DFT results

The (110) surface of Pt3Ni7 (C2/m) (14.0 Å film) was studied in DFT (r2SCAN), where its total magnetic moment per atom equals 0.72 μ_B/atom. Within DFT-PBEsol, ZrPdSi(10-10) surface (P-62m, #189) (d<sub>slab</sub> = 11.4 Å) is found to have an average DOS within approximately ±0.2 eV of the Fermi level of 0.653 states/eV per atom. A nickel substitutional on zinc (NiZn) in ecandrewsite (zinc metatitanate) (1 out of 8) was studied in DFT (r2SCAN), where its M<sub>tot</sub> per cell equals 2 μB and its maximum spin magnetic moment on a single atom equals 1.667 μB. Within DFT-PBEsol, Ba<sub>2</sub>CaTaO<sub>6</sub> (C2/m, #12) is found to have a theoretical band gap of 0.00 eV. BaSbAsP (C2, #5) was studied in MACE-MPA-0 (machine-learned potential), where its ΔE<sub>f</sub> equals -0.57 eV per atom. A (10-10) slab of Zr<sub>3</sub>C<sub>2</sub>N (parent-cubic {211} orientation, with a thickness of about 8 Å) was studied in DFT (r2SCAN), where its workfunction equals 4.08 eV. Within hybrid DFT (HSE06), Ta<sub>2</sub>Ru(110) surface (P4/mmm, #123) (d<sub>slab</sub> = 6.7 Å) (remark: doubtful: it includes the strain energy of another functional's geometry) is found to have a surface energy per unit area of 2.77 J m-2. Within hybrid DFT (HSE06), the neutral magnesium vacancy (VMg) in MgTiCu<sub>4</sub> (F-43m, #216) (24-atom cell, μ<sub>i</sub> = μ<sub>i</sub>(pure element)) (remark: doubtful: it includes the strain energy of another functional's geometry) is found to have a defect formation enthalpy ΔH<sub>f</sub> of 1.89 eV. The (100) surface of Ca2PdH4 (I4/mmm) (3.5 Å film) was studied in MGGAC, where its ionization potential (IP) equals 4.39 eV. Within DFT-PBEsol, PtAuGa<sub>2</sub> (P-3m1, #164) is found to have a ΔE<sub>f</sub> of -0.43 eV per atom. Within DFT-PBEsol, a strontium substitutional on calcium (SrCa) in Ca<sub>2</sub>YPt<sub>9</sub> (C2/m, #12) (1 out of 6) is found to have a substitution energy of 0.36 eV. Within DFT-PBEsol, HfTa<sub>5</sub>W<sub>6</sub>(001) surface (Immm, #71) (d<sub>slab</sub> = 6.8 Å) is found to have a surface energy per unit area of 3.19 J m-2.